First-principles data

With r²SCAN, we obtain for an O vacancy with added N near the interface of amorphous Al2O3 on amorphous In3GaZn2O8 (2.6 Å into the amorphous In3GaZn2O8 from interface 1) (remark: one site in one model; shallow levels aren't counted; includes a wider rearrangement of the stack) a stable charge with the Fermi level at the VBM of amorphous In3GaZn2O8 of 3 e and a stable charge with the Fermi level at the CBM of amorphous In3GaZn2O8 of -1 e.
Calculations on W on In's site with added H near the interface of amorphous HfO2 on amorphous In3GaZn2O8 (6.6 Å into the amorphous In3GaZn2O8 from interface 1) with TASK (remark: one site in one model; shallow levels aren't counted) yield a stable charge with the Fermi level at the VBM of amorphous In3GaZn2O8 of 4 e and a stable charge with the Fermi level at the CBM of amorphous In3GaZn2O8 of 3 e.